Q: What does r2SCAN meta-GGA give for Si substituting for In (site 2 of 2) in ScIn2GaN4 (R3m) (1 in 8) (remark: doubtful)?
A: The substitution energy is 0.40 eV.

Task: estimate the HSE06 hybrid DFT result for the (100) surface of WRhPtNi (I-4m2) (5.7 Å film) (remark: doubtful: it includes the strain energy of another functional's geometry).
Answer: surface energy 3.03 J/m2

Q: What does DFT (PBEsol) give for the (100) surface of MnNiCu2 (I-4m2) (3.6 Å film) (remark: doubtful)?
A: The spin polarisation near the Fermi level is -23.82 %.

Q: What does r2SCAN meta-GGA give for the BaSrMgAs2(100) surface (No. 36) (6.8 Å thick layer)?
A: The ionization energy is 3.47 eV.

Task: estimate the r2SCAN meta-GGA result for the Mg3RuPd2Sn3(10-10) surface (No. 189) (13.1 Å thick layer).
Answer: surface energy 1.10 J/m2

Task: estimate the AM05 result for the Pb7S2Se2Te3(100) surface (No. 2) (8.9 Å thick layer) (remark: doubtful: it includes the strain energy of another functional's geometry).
Answer: surface energy 0.38 J/m2

Task: estimate the DFT (PBEsol) result for the V(001) surface (No. 227) (4.6 Å thick layer).
Answer: density of states within about 0.2 eV of the Fermi level 1.516 states/eV per atom

Task: estimate the mBEEF result for a Te dopant on an Ir site in IrN2 (No. 14) (1/16 substitution) (remark: doubtful).
Answer: net spin moment of the cell 0.002 μB and largest spin moment on one atom 0.000 μB

Q: What does r2SCAN+SOC give for the Hf2AgCu(110) surface (No. 99) (7.0 Å thick layer) (remark: doubtful: it includes the strain energy of another functional's geometry)?
A: The surface energy is 1.88 J/m2.

Task: estimate the mTASK result for a neutral As vacancy defect in Pt5TlAs (No. 123) (supercell of 28 atoms).
Answer: density of states within about 0.4 eV of the Fermi level 0.533 states/eV per atom

Task: estimate the r2SCAN meta-GGA result for a neutral Ag vacancy defect (site 1 of 2) in MgAg6Bi (No. 187) (supercell of 24 atoms).
Answer: density of states within about 0.4 eV of the Fermi level 0.328 states/eV per atom

Q: What does r2SCAN meta-GGA give for Pb2CN2Br2 (No. 12)?
A: The hole mass (harmonic mean over directions) is 0.680 m_e, the shear modulus (Hill average) is 13.58 GPa, the Young's modulus (Hill average) is 35.70 GPa, the Poisson's ratio (Hill average) is 0.315, the longitudinal speed of sound in a polycrystal is 2.843 km/s and the transverse speed of sound in a polycrystal is 1.478 km/s.

Q: What does r2SCAN meta-GGA give for La4RuCu3 (No. 25)?
A: The volume is 24.7 Å³/atom.

Q: What does DFT (PBEsol) give for W2SiC (No. 25)?
A: The elastic Debye temperature is 393.0 K.

Q: What does mBEEF give for In3Al2GaN5As (No. 8) (remark: doubtful: it includes the strain energy of another functional's geometry)?
A: The energy of mixing from In3Ga3N5As and In3Al3N5As in the Cm structure is -9.998 meV/atom.

Q: What does DFT (PBEsol) give for the BaPd2Ge(11-20) surface (No. 166) (6.5 Å thick layer)?
A: The surface energy is 0.93 J/m2.

Task: estimate the DFT (PBEsol) result for MnW2B4 (No. 71).
Answer: lattice constant a 3.094 Å, lattice constant b 3.037 Å, lattice constant c 13.61 Å, density 12.10 g/cm³, mean distance to the nearest neighbour 1.974 Å and mean distance from W to its 7 nearest neighbours 2.315 Å

Q: What does PET-MAD-S 1.6 (machine-learned potential) give for CaPdBN (P4/nmm)?
A: The volume is 13.4 Å³/atom.

Q: What does r2SCAN+rVV10 give for Fe4Pt3Pd2 (No. 12)?
A: The density of states within about 0.2 eV of the Fermi level is 0.647 states/eV per atom, the spin polarisation near the Fermi level is -63.74 % and the largest spin moment on one atom is 3.329 μB.

Q: What does DFT (PBEsol) give for a neutral S vacancy defect in CoS2 (No. 205) (supercell of 24 atoms)?
A: The density of states within about 0.4 eV of the Fermi level is 0.686 states/eV per atom, the spin polarisation near the Fermi level is 3.51 %, the net spin moment of the cell is 0.916 μB and the largest spin moment on one atom is 0.205 μB.

Q: What does DFT (PBEsol) give for a neutral Zn vacancy defect (site 3 of 3) in Mg3CdZn3O7 (No. 8) (supercell of 28 atoms)?
A: The net spin moment of the cell is 2 μB and the largest spin moment on one atom is 0.388 μB.

Task: estimate the DFT-LDA result for the Ca3SnSe4(110) surface (No. 123) (14.7 Å thick layer).
Answer: theoretical band gap 0.71 eV

Q: What does HSE06 hybrid DFT give for the Mg2LaPt(010) surface (No. 63) (15.5 Å thick layer)?
A: The density of states within about 0.2 eV of the Fermi level is 0.500 states/eV per atom.

Task: estimate the WC result for Al4PAs2Sb (No. 38).
Answer: theoretical widest gap near the Fermi level 0.650 eV and theoretical gap between filled and empty levels 0.650 eV